Calculated properties

NiAgCu3 [Imm2], +3% (001) biaxial strain, out-of-plane dimension fixed by DFT (PBEsol) (remark: without LO-TO splitting) → highest zone-center phonon 222 cm⁻¹